First-principles data

tetragonal Hf4PtRh (#123) by PBEsol -> elastic tensor component C33 196.1 GPa, elastic tensor component C44 83.13 GPa, intraband plasma frequency ω_p (isotropic average) 4.634 eV, unscreened plasma energy in the basal plane 4.762 eV, ħω_p,c 4.368 eV, bulk resistivity × MFP, directional mean 11.40 10⁻¹⁶ Ω m²